{"formula": "tetragonal MoSi₂", "sg": "I4/mmm, no. 139", "case": "Mnᵢ diffusion", "xc": "PBEsol on r²SCAN geometries", "remark": "not checked against measurements; may not be converged with the cell's size; a lower path may be missing", "solution energy at the highest saddle (against bulk Mn) [eV]": 6.58}